Calculated properties

Calculations on NaLi2AlF6 (P42/n, no. 86) with DD-RSH-CAM yield a computed VBM–CBM gap of 15.10 eV. Calculations on Rb2Co2O5 (Cmc21, no. 36) with r2SCAN+U yield a computed VBM–CBM gap of 1.69 eV. Calculations on CsPb2InO6 (C2/m, no. 12) with HSE06 yield a computed VBM–CBM gap of 2.86 eV. Calculations on Li3Ru5Si2 (R-3m, no. 166) with r2SCAN yield a computed VBM–CBM gap of 0.00 eV. With r2SCAN+rVV10, we obtain for ZnCo4S5 (R3m, no. 160) a computed VBM–CBM gap of 0.35 eV. Calculations on Ge(TeO3)2 (P21/c, no. 14) with HSE06 yield a computed VBM–CBM gap of 5.51 eV. With HSE06, we obtain for BeMoO4 (P63, no. 173) a computed VBM–CBM gap of 5.48 eV. With HSE06, we obtain for Sr2ZnZrO5 (Ima2, no. 46) a computed VBM–CBM gap of 4.51 eV. With HSE06, we obtain for Cs2KYF6 (Fm-3m) a computed VBM–CBM gap of 8.61 eV. With HSE06, we obtain for BaPtF6 (R-3, no. 148) a computed VBM–CBM gap of 4.92 eV. With r2SCAN+rVV10, we obtain for Sr4BiNTe (I4mm, no. 107) a computed VBM–CBM gap of 0.91 eV. With r2SCAN+U+rVV10, we obtain for V3SBr7 (P3m1) a computed VBM–CBM gap of 0.99 eV.